DFT results

Crystal & Space group & Case & Method & Length of the shortest H–Zr bond at the defect center in a supercell of 96 lattice sites with single-k-point sampling [Å] & H–Zr bond length (2nd shortest at the defect, 96-site supercell, single k-point) [Å] \\
\hline
ordered Hf$_{0.5}$Zr$_{0.5}$O$_{2}$ & Pc & H–H defect pair (H$_{i}$–H$_{i}$), orthorhombic (polar), alternately stacked (001) planes of Hf and Zr, defect charge -2, C1 point symmetry & HSE06 at r2SCAN's lattice & 1.906 & 1.940 \\